Simulation summary

## Y-doped wurtzite Al₀.₇₅Sc₀.₂₅N with Y on 8.33% of cation sites, (0001) film at 0% biaxial strain, one quasi-random Al32Sc12Y4N48 cell, uniform polarization reversal through the layered hexagonal structure
PBEsol results
remark: not checked against measurements
energy barrier for polarization reversal: 230.3 meV per formula unit
energy of the polarization-reversed state with respect to the starting state, for a fixed dopant arrangement: 12.7 meV per formula unit